Relaxed structures from a DFT study of Zr(NMe2)4 adsorbed on fluorinated rutile SnO2(110), with 4.7 terminal F and 4.7 bridging F per nm²

They can include metastable forms and reference structures, such as a clean host or a free molecule. Learned potentials proposed many of the starting structures, and made any amorphous part.

A slab (C8F24H24N4O84Sn48Zr), relaxed in r2SCAN+rVV10 with the first 78 atoms held:
193
Lattice="11.7086 0 0 4.0184 10.9974 0 0 0 38" pbc="T T F"
F 2.622 1.834 5.001
F 5.241 3.667 5.001
F 7.865 5.499 5.001
F 10.487 7.33 5.001
F 13.108 9.16 5.001
F 4.019 10.996 5
F 7.162 0.92 5.77
F 9.783 2.751 5.77
F 12.404 4.586 5.769
F 3.317 6.419 5.77
F 5.939 8.251 5.77
F 8.559 10.085 5.769
Sn 11.705 0.003 6.897
Sn 2.618 1.837 6.897
Sn 5.239 3.67 6.898
Sn 7.86 5.502 6.898
Sn 10.481 7.336 6.897
Sn 13.102 9.168 6.897
O 9.626 0.186 7.003
O 4.697 1.655 7.011
O 12.247 2.019 7.004
O 7.318 3.487 7.01
O 3.159 3.853 7.006
O 9.939 5.321 7.011
O 5.781 5.686 7.006
O 12.559 7.154 7.012
O 8.402 7.519 7.005
O 3.473 8.987 7.01
O 11.023 9.352 7.005
O 6.094 10.82 7.011
Sn 5.851 0.004 7.1
Sn 8.472 1.837 7.101
Sn 11.093 3.67 7.098
Sn 13.714 5.503 7.1
Sn 4.627 7.336 7.1
Sn 7.248 9.169 7.099
O 7.161 0.921 8.353
O 9.782 2.755 8.352
O 12.402 4.587 8.352
O 3.316 6.42 8.352
O 5.937 8.254 8.352
O 8.558 10.087 8.352
O 11.704 0.006 8.982
O 2.617 1.838 8.983
O 5.239 3.671 8.984
O 7.86 5.503 8.984
O 10.481 7.336 8.983
O 13.102 9.17 8.983
Sn 1.308 0.92 10.277
Sn 3.929 2.753 10.277
Sn 6.55 4.586 10.278
Sn 9.171 6.419 10.278
Sn 11.792 8.252 10.277
Sn 14.413 10.085 10.277
O 9.217 0.771 10.363
Sn 7.162 0.921 10.416
O 5.106 1.071 10.364
O 11.839 2.604 10.364
Sn 9.783 2.753 10.415
O 7.727 2.903 10.363
O 2.751 4.437 10.364
Sn 12.404 4.586 10.414
O 10.348 4.736 10.364
O 5.373 6.27 10.362
Sn 3.317 6.42 10.415
O 12.969 6.569 10.362
O 7.994 8.103 10.363
Sn 5.938 8.252 10.415
O 3.882 8.402 10.363
O 10.614 9.936 10.362
Sn 8.559 10.085 10.415
O 6.503 10.235 10.362
O 11.706 0.004 11.594
O 2.618 1.837 11.595
O 5.239 3.671 11.595
O 7.86 5.504 11.595
O 10.482 7.336 11.595
O 13.102 9.169 11.594
O 7.151 0.917 12.454
O 9.794 2.764 12.456
O 12.415 4.596 12.472
O 3.317 6.42 12.477
O 5.935 8.251 12.476
O 8.544 10.077 12.469
Sn 11.705 0.005 13.626
Sn 2.618 1.838 13.63
Sn 5.236 3.671 13.627
Sn 7.861 5.505 13.626
Sn 10.483 7.337 13.632
Sn 13.101 9.168 13.629
O 9.646 0.156 13.717
O 4.675 1.686 13.729
Sn 8.474 1.839 13.721
O 12.271 1.99 13.73
O 7.295 3.519 13.726
O 3.183 3.818 13.738
O 9.919 5.354 13.732
O 5.806 5.649 13.746
O 12.538 7.188 13.742
O 8.428 7.486 13.742
O 3.446 9.022 13.748
O 11.044 9.32 13.724
O 6.07 10.854 13.742
Sn 11.108 3.681 13.764
Sn 13.718 5.506 13.798
Sn 4.625 7.335 13.791
Sn 7.242 9.166 13.795
Sn 9.856 10.992 13.754
O 7.174 0.917 15.059
O 9.777 2.746 15.066
O 12.396 4.58 15.13
O 3.316 6.415 15.126
O 5.937 8.25 15.12
O 8.569 10.095 15.119
O 11.684 0.033 15.725
O 2.619 1.844 15.737
O 5.241 3.651 15.734
O 7.88 5.487 15.726
O 10.49 7.344 15.741
O 13.076 9.194 15.739
Sn 6.543 4.597 16.942
Sn 1.306 0.921 16.961
Sn 3.923 2.759 16.981
Sn 9.169 6.433 16.964
Sn 11.796 8.252 16.993
Sn 14.422 10.072 16.953
Sn 7.163 0.916 17.075
Sn 9.777 2.765 17.088
O 5.398 6.238 17.139
O 8.017 8.08 17.149
O 3.858 8.428 17.134
O 6.478 10.27 17.131
O 9.241 0.753 17.205
O 5.118 1.119 17.191
O 11.826 2.564 17.201
O 7.702 2.921 17.161
O 2.764 4.401 17.168
Sn 12.4 4.591 17.21
O 10.303 4.751 17.179
Sn 3.319 6.417 17.205
O 12.945 6.6 17.169
Sn 5.935 8.254 17.197
O 10.649 9.927 17.198
Sn 8.548 10.092 17.191
F 2.617 1.831 18.348
F 7.864 5.49 18.333
F 4.016 10.987 18.325
F 5.265 3.671 18.362
F 10.472 7.337 18.357
F 13.106 9.206 18.365
F 12.304 4.55 19.148
F 3.339 6.401 19.132
F 5.936 8.26 19.126
F 8.563 10.152 19.126
F 7.361 0.947 19.163
F 9.57 2.702 19.172
H 10.556 10.003 20.146
H 0.927 1.245 20.261
H 6.309 4.773 20.36
H 11.601 2.646 20.484
H 5.5 2.622 20.597
H 4.254 10.105 20.596
Zr 8.802 1.34 20.658
H 7.985 5.179 20.687
C 11.866 1.676 20.907
N 10.722 0.776 21.015
C 7.115 4.67 21.084
H 11.399 8.754 21.086
C 10.955 9.758 21.126
H 9.833 3.981 21.163
N 7.358 3.229 21.257
H 14.38 9.704 21.258
C 15.199 10.419 21.315
C 6.073 2.555 21.52
N 11.94 10.733 21.557
H 6.229 1.501 21.748
H 10.107 9.719 21.825
H 12.329 1.837 21.892
H 6.788 5.131 22.023
C 9.518 3.85 22.199
N 8.383 2.907 22.282
H 5.515 3.044 22.326
H 3.94 10.368 22.318
H 9.259 4.825 22.617
H 10.341 3.414 22.762
C 12.419 10.428 22.895
H 12.833 9.413 22.953
H 9.191 0.122 23.206
H 11.6 10.491 23.628
C 7.894 2.82 23.662
H 7.144 2.04 23.752
H 7.482 3.779 23.992
H 8.742 2.562 24.294

A slab (C8F24H24N4O84Sn48Zr), relaxed in r2SCAN+rVV10 with the first 78 atoms held:
193
Lattice="11.7086 0 0 4.0184 10.9974 0 0 0 38" pbc="T T F"
F 2.622 1.834 5.001
F 5.241 3.667 5.001
F 7.865 5.499 5.001
F 10.487 7.33 5.001
F 13.108 9.16 5.001
F 4.019 10.996 5
F 7.162 0.92 5.77
F 9.783 2.751 5.77
F 12.404 4.586 5.769
F 3.317 6.419 5.77
F 5.939 8.251 5.77
F 8.559 10.085 5.769
Sn 11.705 0.003 6.897
Sn 2.618 1.837 6.897
Sn 5.239 3.67 6.898
Sn 7.86 5.502 6.898
Sn 10.481 7.336 6.897
Sn 13.102 9.168 6.897
O 9.626 0.186 7.003
O 4.697 1.655 7.011
O 12.247 2.019 7.004
O 7.318 3.487 7.01
O 3.159 3.853 7.006
O 9.939 5.321 7.011
O 5.781 5.686 7.006
O 12.559 7.154 7.012
O 8.402 7.519 7.005
O 3.473 8.987 7.01
O 11.023 9.352 7.005
O 6.094 10.82 7.011
Sn 5.851 0.004 7.1
Sn 8.472 1.837 7.101
Sn 11.093 3.67 7.098
Sn 13.714 5.503 7.1
Sn 4.627 7.336 7.1
Sn 7.248 9.169 7.099
O 7.161 0.921 8.353
O 9.782 2.755 8.352
O 12.402 4.587 8.352
O 3.316 6.42 8.352
O 5.937 8.254 8.352
O 8.558 10.087 8.352
O 11.704 0.006 8.982
O 2.617 1.838 8.983
O 5.239 3.671 8.984
O 7.86 5.503 8.984
O 10.481 7.336 8.983
O 13.102 9.17 8.983
Sn 1.308 0.92 10.277
Sn 3.929 2.753 10.277
Sn 6.55 4.586 10.278
Sn 9.171 6.419 10.278
Sn 11.792 8.252 10.277
Sn 14.413 10.085 10.277
O 9.217 0.771 10.363
Sn 7.162 0.921 10.416
O 5.106 1.071 10.364
O 11.839 2.604 10.364
Sn 9.783 2.753 10.415
O 7.727 2.903 10.363
O 2.751 4.437 10.364
Sn 12.404 4.586 10.414
O 10.348 4.736 10.364
O 5.373 6.27 10.362
Sn 3.317 6.42 10.415
O 12.969 6.569 10.362
O 7.994 8.103 10.363
Sn 5.938 8.252 10.415
O 3.882 8.402 10.363
O 10.614 9.936 10.362
Sn 8.559 10.085 10.415
O 6.503 10.235 10.362
O 11.706 0.004 11.594
O 2.618 1.837 11.595
O 5.239 3.671 11.595
O 7.86 5.504 11.595
O 10.482 7.336 11.595
O 13.102 9.169 11.594
O 7.171 0.927 12.452
O 9.797 2.763 12.468
O 12.407 4.59 12.475
O 3.316 6.421 12.478
O 5.924 8.244 12.471
O 8.545 10.077 12.454
Sn 11.705 0.004 13.631
Sn 2.617 1.838 13.628
Sn 5.24 3.672 13.629
Sn 7.86 5.503 13.634
Sn 10.48 7.335 13.629
Sn 13.104 9.169 13.628
Sn 5.849 0.003 13.717
O 9.649 0.156 13.727
O 4.676 1.686 13.721
Sn 8.485 1.847 13.749
O 12.271 1.986 13.74
O 7.298 3.52 13.726
O 3.186 3.817 13.746
O 9.915 5.354 13.741
O 5.806 5.652 13.743
O 12.535 7.19 13.748
O 8.423 7.486 13.73
O 3.449 9.022 13.743
O 11.045 9.321 13.72
O 6.07 10.851 13.732
Sn 11.101 3.676 13.79
Sn 13.716 5.505 13.792
Sn 4.622 7.333 13.8
Sn 7.232 9.158 13.761
O 7.158 0.916 15.055
O 9.772 2.745 15.113
O 12.404 4.586 15.121
O 3.317 6.422 15.125
O 5.945 8.26 15.128
O 8.567 10.088 15.058
O 11.699 0.007 15.74
O 2.63 1.817 15.73
O 5.262 3.65 15.735
O 7.862 5.499 15.743
O 10.461 7.357 15.733
O 13.088 9.197 15.736
Sn 1.304 0.925 16.97
Sn 3.923 2.767 16.956
Sn 6.545 4.593 16.982
Sn 9.173 6.416 16.979
Sn 11.799 8.239 16.955
Sn 14.414 10.081 16.978
Sn 7.155 0.924 17.07
O 11.853 2.569 17.144
O 2.776 4.409 17.133
O 10.325 4.765 17.15
O 12.948 6.599 17.138
Sn 8.557 10.082 17.076
O 9.206 0.731 17.212
O 5.086 1.09 17.167
Sn 9.785 2.76 17.177
O 7.688 2.911 17.192
Sn 12.408 4.586 17.199
O 5.398 6.244 17.158
Sn 3.317 6.42 17.204
O 8.035 8.095 17.184
Sn 5.936 8.254 17.211
O 3.862 8.438 17.16
O 10.632 9.916 17.181
O 6.51 10.28 17.184
F 2.631 1.847 18.338
F 11.699 0.012 18.357
F 5.242 3.644 18.355
F 7.864 5.499 18.358
F 10.488 7.353 18.351
F 13.077 9.169 18.36
F 9.737 2.734 19.124
F 12.411 4.558 19.126
F 3.317 6.414 19.13
F 6.002 8.309 19.143
F 6.97 0.855 19.167
F 8.711 10.167 19.159
H 9.059 0.86 20.027
H 13.475 10.216 20.528
H 2.307 1.463 20.579
H 8.182 2.58 20.565
H 10.668 8.569 20.624
Zr 5.715 0.127 20.729
H 3.613 3.433 20.73
C 9.185 0.211 20.883
H 9.178 7.684 20.922
H 7.01 10.872 20.922
C 2.989 0.923 21.242
N 4.33 1.508 21.191
H 5.285 3.376 21.267
C 4.301 2.937 21.425
C 9.923 8.333 21.399
H 9.99 0.596 21.515
C 7.985 2.55 21.632
N 7.934 0.04 21.653
H 7.353 3.395 21.895
N 9.314 9.541 21.931
N 7.246 1.336 22.022
H 8.93 2.635 22.176
H 10.445 7.755 22.174
H 2.583 0.961 22.262
H 3.961 3.173 22.445
H 12.678 9.254 22.378
H 7.512 8.638 22.555
C 12.256 10.165 22.798
C 8.327 9.262 22.947
H 11.354 9.899 23.339
H 7.892 10.188 23.324
C 6.842 1.432 23.431
H 6.227 2.327 23.507
H 13 10.616 23.462
H 6.229 0.582 23.719
H 8.774 8.723 23.797
H 7.7 1.529 24.103

A slab (C8F24H24N4O84Sn48Zr), relaxed in r2SCAN+rVV10 with the first 78 atoms held:
193
Lattice="11.7086 0 0 4.0184 10.9974 0 0 0 38" pbc="T T F"
F 2.622 1.834 5.001
F 5.241 3.667 5.001
F 7.865 5.499 5.001
F 10.487 7.33 5.001
F 13.108 9.16 5.001
F 4.019 10.996 5
F 7.162 0.92 5.77
F 9.783 2.751 5.77
F 12.404 4.586 5.769
F 3.317 6.419 5.77
F 5.939 8.251 5.77
F 8.559 10.085 5.769
Sn 11.705 0.003 6.897
Sn 2.618 1.837 6.897
Sn 5.239 3.67 6.898
Sn 7.86 5.502 6.898
Sn 10.481 7.336 6.897
Sn 13.102 9.168 6.897
O 9.626 0.186 7.003
O 4.697 1.655 7.011
O 12.247 2.019 7.004
O 7.318 3.487 7.01
O 3.159 3.853 7.006
O 9.939 5.321 7.011
O 5.781 5.686 7.006
O 12.559 7.154 7.012
O 8.402 7.519 7.005
O 3.473 8.987 7.01
O 11.023 9.352 7.005
O 6.094 10.82 7.011
Sn 5.851 0.004 7.1
Sn 8.472 1.837 7.101
Sn 11.093 3.67 7.098
Sn 13.714 5.503 7.1
Sn 4.627 7.336 7.1
Sn 7.248 9.169 7.099
O 7.161 0.921 8.353
O 9.782 2.755 8.352
O 12.402 4.587 8.352
O 3.316 6.42 8.352
O 5.937 8.254 8.352
O 8.558 10.087 8.352
O 11.704 0.006 8.982
O 2.617 1.838 8.983
O 5.239 3.671 8.984
O 7.86 5.503 8.984
O 10.481 7.336 8.983
O 13.102 9.17 8.983
Sn 1.308 0.92 10.277
Sn 3.929 2.753 10.277
Sn 6.55 4.586 10.278
Sn 9.171 6.419 10.278
Sn 11.792 8.252 10.277
Sn 14.413 10.085 10.277
O 9.217 0.771 10.363
Sn 7.162 0.921 10.416
O 5.106 1.071 10.364
O 11.839 2.604 10.364
Sn 9.783 2.753 10.415
O 7.727 2.903 10.363
O 2.751 4.437 10.364
Sn 12.404 4.586 10.414
O 10.348 4.736 10.364
O 5.373 6.27 10.362
Sn 3.317 6.42 10.415
O 12.969 6.569 10.362
O 7.994 8.103 10.363
Sn 5.938 8.252 10.415
O 3.882 8.402 10.363
O 10.614 9.936 10.362
Sn 8.559 10.085 10.415
O 6.503 10.235 10.362
O 11.706 0.004 11.594
O 2.618 1.837 11.595
O 5.239 3.671 11.595
O 7.86 5.504 11.595
O 10.482 7.336 11.595
O 13.102 9.169 11.594
O 7.173 0.925 12.454
O 9.797 2.762 12.469
O 12.406 4.588 12.476
O 3.317 6.42 12.477
O 5.927 8.243 12.472
O 8.548 10.075 12.456
Sn 11.705 0.004 13.63
Sn 2.618 1.837 13.626
Sn 5.241 3.671 13.63
Sn 7.859 5.503 13.633
Sn 10.481 7.334 13.626
Sn 13.106 9.169 13.626
Sn 5.85 0.003 13.72
O 9.649 0.156 13.729
O 4.677 1.686 13.718
O 12.272 1.985 13.742
O 7.298 3.52 13.724
O 3.187 3.817 13.749
O 9.914 5.353 13.742
O 5.804 5.651 13.743
O 12.536 7.19 13.745
O 8.423 7.485 13.732
O 3.451 9.021 13.738
O 11.046 9.321 13.725
O 6.071 10.85 13.73
Sn 8.486 1.847 13.754
Sn 11.1 3.674 13.794
Sn 13.716 5.504 13.791
Sn 4.623 7.333 13.798
Sn 7.234 9.159 13.764
O 7.15 0.925 15.058
O 9.773 2.744 15.119
O 12.405 4.589 15.12
O 3.317 6.424 15.126
O 5.946 8.259 15.13
O 8.565 10.093 15.065
O 11.706 -0.001 15.737
O 2.639 1.81 15.726
O 5.265 3.646 15.739
O 7.852 5.496 15.742
O 10.462 7.352 15.726
O 13.101 9.188 15.733
Sn 11.798 8.242 16.941
Sn 1.309 0.921 16.963
Sn 3.92 2.768 16.955
Sn 6.546 4.588 16.992
Sn 9.173 6.407 16.964
Sn 14.419 10.08 16.979
Sn 7.16 0.926 17.074
O 11.864 2.569 17.134
O 2.775 4.412 17.136
O 10.325 4.76 17.15
O 12.944 6.601 17.139
Sn 8.566 10.075 17.088
O 9.206 0.723 17.189
O 5.082 1.089 17.205
Sn 9.793 2.748 17.192
O 7.693 2.912 17.197
Sn 12.407 4.585 17.198
O 5.396 6.239 17.169
Sn 3.314 6.423 17.205
O 8.039 8.088 17.179
Sn 5.941 8.248 17.21
O 3.87 8.438 17.167
O 10.64 9.918 17.158
O 6.517 10.275 17.202
F 11.706 0.011 18.349
F 2.619 1.852 18.328
F 10.478 7.351 18.334
F 5.236 3.634 18.365
F 7.869 5.502 18.357
F 13.078 9.169 18.361
F 9.775 2.688 19.126
F 12.405 4.583 19.127
F 3.292 6.442 19.132
F 6.038 8.287 19.148
F 6.966 0.891 19.16
F 8.781 10.133 19.171
H 7.753 2.859 20.115
H 1.705 0.55 20.259
H 12.09 8.073 20.358
H 6.768 10.156 20.497
H 2.369 2.694 20.618
H 12.867 10.241 20.588
Zr 5.531 0.489 20.661
H 10.421 7.644 20.69
C 2.474 0.127 20.914
N 3.609 1.037 21.028
C 7.359 3.102 21.097
H 6.895 4.097 21.058
C 11.285 8.167 21.083
H 8.555 8.829 21.154
C 3.136 2.385 21.335
H 3.948 3.109 21.28
N 11.02 9.605 21.252
N 6.399 2.109 21.543
C 12.294 10.3 21.511
H 8.103 0.355 21.737
H 8.213 3.161 21.787
H 6.022 10.964 21.896
H 11.62 7.714 22.024
C 8.867 8.962 22.191
H 2.688 2.426 22.338
H 12.861 9.822 22.317
N 9.992 9.916 22.277
H 9.136 7.989 22.608
H 8.038 9.388 22.754
C 5.935 2.402 22.889
H 5.505 3.41 22.956
H 5.159 1.698 23.209
H 6.765 2.352 23.61
C 10.48 10.005 23.658
H 11.223 10.791 23.749
H 10.899 9.05 23.987
H 9.628 10.255 24.288

A slab (C8F24H24N4O84Sn48Zr), relaxed in r2SCAN+rVV10 with the first 78 atoms held:
193
Lattice="11.7086 0 0 4.0184 10.9974 0 0 0 38" pbc="T T F"
F 2.622 1.834 5.001
F 5.241 3.667 5.001
F 7.865 5.499 5.001
F 10.487 7.33 5.001
F 13.108 9.16 5.001
F 4.019 10.996 5
F 7.162 0.92 5.77
F 9.783 2.751 5.77
F 12.404 4.586 5.769
F 3.317 6.419 5.77
F 5.939 8.251 5.77
F 8.559 10.085 5.769
Sn 11.705 0.003 6.897
Sn 2.618 1.837 6.897
Sn 5.239 3.67 6.898
Sn 7.86 5.502 6.898
Sn 10.481 7.336 6.897
Sn 13.102 9.168 6.897
O 9.626 0.186 7.003
O 4.697 1.655 7.011
O 12.247 2.019 7.004
O 7.318 3.487 7.01
O 3.159 3.853 7.006
O 9.939 5.321 7.011
O 5.781 5.686 7.006
O 12.559 7.154 7.012
O 8.402 7.519 7.005
O 3.473 8.987 7.01
O 11.023 9.352 7.005
O 6.094 10.82 7.011
Sn 5.851 0.004 7.1
Sn 8.472 1.837 7.101
Sn 11.093 3.67 7.098
Sn 13.714 5.503 7.1
Sn 4.627 7.336 7.1
Sn 7.248 9.169 7.099
O 7.161 0.921 8.353
O 9.782 2.755 8.352
O 12.402 4.587 8.352
O 3.316 6.42 8.352
O 5.937 8.254 8.352
O 8.558 10.087 8.352
O 11.704 0.006 8.982
O 2.617 1.838 8.983
O 5.239 3.671 8.984
O 7.86 5.503 8.984
O 10.481 7.336 8.983
O 13.102 9.17 8.983
Sn 1.308 0.92 10.277
Sn 3.929 2.753 10.277
Sn 6.55 4.586 10.278
Sn 9.171 6.419 10.278
Sn 11.792 8.252 10.277
Sn 14.413 10.085 10.277
O 9.217 0.771 10.363
Sn 7.162 0.921 10.416
O 5.106 1.071 10.364
O 11.839 2.604 10.364
Sn 9.783 2.753 10.415
O 7.727 2.903 10.363
O 2.751 4.437 10.364
Sn 12.404 4.586 10.414
O 10.348 4.736 10.364
O 5.373 6.27 10.362
Sn 3.317 6.42 10.415
O 12.969 6.569 10.362
O 7.994 8.103 10.363
Sn 5.938 8.252 10.415
O 3.882 8.402 10.363
O 10.614 9.936 10.362
Sn 8.559 10.085 10.415
O 6.503 10.235 10.362
O 11.706 0.004 11.594
O 2.618 1.837 11.595
O 5.239 3.671 11.595
O 7.86 5.504 11.595
O 10.482 7.336 11.595
O 13.102 9.169 11.594
O 7.153 0.914 12.457
O 9.793 2.758 12.456
O 12.415 4.593 12.47
O 3.318 6.419 12.474
O 5.938 8.252 12.474
O 8.549 10.078 12.47
Sn 11.707 0.003 13.625
Sn 2.619 1.837 13.628
Sn 5.239 3.67 13.627
Sn 7.862 5.504 13.628
Sn 10.482 7.335 13.632
Sn 13.102 9.167 13.627
O 9.648 0.155 13.717
O 4.675 1.686 13.724
Sn 8.473 1.837 13.73
O 12.271 1.988 13.726
O 7.297 3.519 13.716
O 3.184 3.818 13.734
O 9.919 5.353 13.722
O 5.808 5.65 13.739
O 12.537 7.186 13.736
O 8.427 7.485 13.737
O 3.448 9.021 13.736
O 11.045 9.318 13.723
O 6.072 10.854 13.732
Sn 11.105 3.678 13.761
Sn 2.01 5.504 13.792
Sn 4.628 7.335 13.788
Sn 7.245 9.167 13.792
Sn 9.859 10.993 13.761
O 7.169 0.922 15.065
O 9.775 2.755 15.065
O 12.396 4.579 15.118
O 3.317 6.417 15.115
O 5.938 8.254 15.115
O 8.567 10.094 15.117
O 11.697 0.021 15.719
O 2.622 1.836 15.729
O 5.252 3.65 15.723
O 7.882 5.482 15.728
O 10.483 7.332 15.735
O 13.085 9.184 15.726
Sn 14.42 10.074 16.948
Sn 1.311 0.917 16.96
Sn 3.929 2.755 16.965
Sn 6.546 4.595 16.951
Sn 9.168 6.425 16.974
Sn 11.797 8.243 16.972
O 9.246 0.755 17.147
Sn 7.171 0.908 17.092
Sn 9.778 2.761 17.094
O 2.767 4.399 17.134
O 5.401 6.242 17.12
O 12.946 6.593 17.148
O 8.019 8.076 17.146
O 3.856 8.428 17.12
O 6.491 10.271 17.132
O 5.121 1.115 17.185
O 11.828 2.557 17.178
O 7.702 2.916 17.162
Sn 12.406 4.583 17.195
O 10.31 4.748 17.168
Sn 3.321 6.414 17.191
Sn 5.935 8.256 17.191
O 10.653 9.919 17.158
Sn 8.559 10.086 17.193
F 2.618 1.835 18.332
F 5.235 3.694 18.316
F 7.863 5.485 18.334
F 10.483 7.336 18.341
F 13.1 9.188 18.331
F 4.021 10.98 18.309
F 7.392 0.875 19.149
F 12.341 4.521 19.127
F 3.337 6.398 19.114
F 5.918 8.277 19.114
F 8.625 10.143 19.125
F 9.582 2.744 19.155
H 11.698 2.082 20.528
H 5.93 4.998 20.475
H 15.151 9.596 20.46
H 0.714 0.459 20.582
H 5.31 1.52 20.551
H 4.61 3.155 20.573
N 10.334 0.505 20.819
Zr 8.505 1.782 20.758
N 6.692 3.08 20.845
H 10.711 4.052 20.791
H 10.284 10.525 20.752
H 7.659 4.936 20.904
H 13.421 9.626 20.887
C 11.638 1.1 21
C 5.378 2.506 21.012
C 6.683 4.493 21.099
C 14.388 10.089 21.08
C 10.338 4.14 21.809
C 10.679 10.399 21.758
H 11.059 9.372 21.856
H 9.964 5.163 21.956
N 7.701 0.362 22.065
H 11.875 1.224 22.071
H 5.119 2.402 22.08
N 9.303 3.172 22.102
H 6.401 4.722 22.143
H 14.674 9.874 22.126
H 11.189 4.01 22.495
H 9.845 10.499 22.468
C 8.305 0.085 23.347
C 8.705 3.416 23.392
H 12.681 10.043 23.39
H 9.153 0.743 23.537
H 8.341 4.451 23.46
H 7.862 2.748 23.572
H 7.574 0.206 24.159
H 9.441 3.282 24.198

A slab (C8F24H24N4O84Sn48Zr, net moment 2 μB), relaxed in r2SCAN+rVV10 with the first 78 atoms held:
193
Lattice="11.7086 0 0 4.0184 10.9974 0 0 0 38" pbc="T T F"
F 2.622 1.834 5.001
F 5.241 3.667 5.001
F 7.865 5.499 5.001
F 10.487 7.33 5.001
F 13.108 9.16 5.001
F 4.019 10.996 5
F 7.162 0.92 5.77
F 9.783 2.751 5.77
F 12.404 4.586 5.769
F 3.317 6.419 5.77
F 5.939 8.251 5.77
F 8.559 10.085 5.769
Sn 11.705 0.003 6.897
Sn 2.618 1.837 6.897
Sn 5.239 3.67 6.898
Sn 7.86 5.502 6.898
Sn 10.481 7.336 6.897
Sn 13.102 9.168 6.897
O 9.626 0.186 7.003
O 4.697 1.655 7.011
O 12.247 2.019 7.004
O 7.318 3.487 7.01
O 3.159 3.853 7.006
O 9.939 5.321 7.011
O 5.781 5.686 7.006
O 12.559 7.154 7.012
O 8.402 7.519 7.005
O 3.473 8.987 7.01
O 11.023 9.352 7.005
O 6.094 10.82 7.011
Sn 5.851 0.004 7.1
Sn 8.472 1.837 7.101
Sn 11.093 3.67 7.098
Sn 13.714 5.503 7.1
Sn 4.627 7.336 7.1
Sn 7.248 9.169 7.099
O 7.161 0.921 8.353
O 9.782 2.755 8.352
O 12.402 4.587 8.352
O 3.316 6.42 8.352
O 5.937 8.254 8.352
O 8.558 10.087 8.352
O 11.704 0.006 8.982
O 2.617 1.838 8.983
O 5.239 3.671 8.984
O 7.86 5.503 8.984
O 10.481 7.336 8.983
O 13.102 9.17 8.983
Sn 1.308 0.92 10.277
Sn 3.929 2.753 10.277
Sn 6.55 4.586 10.278
Sn 9.171 6.419 10.278
Sn 11.792 8.252 10.277
Sn 14.413 10.085 10.277
O 9.217 0.771 10.363
Sn 7.162 0.921 10.416
O 5.106 1.071 10.364
O 11.839 2.604 10.364
Sn 9.783 2.753 10.415
O 7.727 2.903 10.363
O 2.751 4.437 10.364
Sn 12.404 4.586 10.414
O 10.348 4.736 10.364
O 5.373 6.27 10.362
Sn 3.317 6.42 10.415
O 12.969 6.569 10.362
O 7.994 8.103 10.363
Sn 5.938 8.252 10.415
O 3.882 8.402 10.363
O 10.614 9.936 10.362
Sn 8.559 10.085 10.415
O 6.503 10.235 10.362
O 11.706 0.004 11.594
O 2.618 1.837 11.595
O 5.239 3.671 11.595
O 7.86 5.504 11.595
O 10.482 7.336 11.595
O 13.102 9.169 11.594
O 7.151 0.914 12.456
O 9.794 2.759 12.456
O 12.417 4.594 12.471
O 3.318 6.42 12.477
O 5.936 8.252 12.477
O 8.546 10.078 12.471
Sn 11.707 0.003 13.624
Sn 2.618 1.837 13.627
Sn 5.238 3.671 13.625
Sn 7.863 5.505 13.628
Sn 10.482 7.335 13.635
Sn 13.1 9.166 13.627
O 9.647 0.154 13.723
O 4.674 1.686 13.73
Sn 8.473 1.837 13.724
O 12.271 1.988 13.73
O 7.297 3.519 13.723
O 3.184 3.818 13.739
O 9.92 5.353 13.727
O 5.808 5.65 13.748
O 12.536 7.186 13.742
O 8.427 7.486 13.743
O 3.446 9.021 13.747
O 11.043 9.318 13.727
O 6.071 10.854 13.739
Sn 11.107 3.68 13.76
Sn 2.011 5.505 13.796
Sn 4.627 7.336 13.791
Sn 7.244 9.166 13.796
Sn 9.856 10.992 13.76
O 7.17 0.921 15.063
O 9.774 2.754 15.063
O 12.396 4.579 15.126
O 3.316 6.417 15.124
O 5.938 8.254 15.124
O 8.567 10.093 15.126
O 11.697 0.021 15.724
O 2.619 1.837 15.733
O 5.249 3.651 15.726
O 7.887 5.489 15.733
O 10.482 7.335 15.747
O 13.076 9.181 15.732
Sn 6.547 4.599 16.942
Sn 14.417 10.071 16.939
Sn 1.31 0.918 16.961
Sn 3.927 2.756 16.964
Sn 9.168 6.427 16.988
Sn 11.795 8.243 16.988
Sn 7.17 0.91 17.084
Sn 9.775 2.763 17.085
O 5.401 6.243 17.14
O 3.853 8.428 17.138
O 6.487 10.272 17.149
O 9.245 0.754 17.167
O 5.121 1.118 17.195
O 11.824 2.555 17.194
O 7.701 2.919 17.171
O 2.769 4.399 17.151
Sn 12.406 4.582 17.204
O 10.31 4.748 17.191
Sn 3.321 6.414 17.201
O 12.946 6.592 17.177
O 8.017 8.079 17.177
Sn 5.934 8.257 17.201
O 10.653 9.922 17.188
Sn 8.557 10.089 17.203
F 2.618 1.836 18.347
F 5.249 3.681 18.332
F 15.715 10.989 18.328
F 7.857 5.475 18.352
F 10.482 7.336 18.363
F 13.106 9.197 18.35
F 12.351 4.49 19.143
F 3.354 6.385 19.132
F 5.897 8.292 19.132
F 8.611 10.179 19.142
F 7.383 0.93 19.165
F 9.569 2.727 19.168
H 5.217 1.501 20.288
H 11.751 2.148 20.277
H 5.718 4.917 20.373
H 3.586 9.726 20.358
H 0.846 0.593 20.651
H 4.425 3.063 20.667
H 10.637 4.146 20.735
H 10.346 10.476 20.7
N 10.453 0.598 20.833
Zr 8.486 1.813 20.776
N 6.528 3.042 20.843
C 11.732 1.261 20.914
C 5.244 2.388 20.926
H 7.432 4.929 20.887
H 13.583 9.7 20.878
C 6.46 4.464 21.04
C 14.551 10.173 21.028
C 10.221 4.272 21.733
H 11.225 9.335 21.733
C 10.768 10.334 21.693
H 9.768 5.272 21.792
H 11.881 1.604 21.948
N 7.722 0.364 22.029
H 5.095 2.044 21.96
N 9.247 3.242 22.057
H 6.118 4.676 22.064
H 14.899 9.963 22.051
H 9.941 10.336 22.417
H 11.053 4.255 22.453
C 8.305 0.111 23.332
C 8.662 3.481 23.362
H 8.256 4.5 23.427
H 12.73 10.089 23.386
H 9.116 0.809 23.55
H 7.851 2.781 23.571
H 7.552 0.2 24.129
H 9.414 3.383 24.158
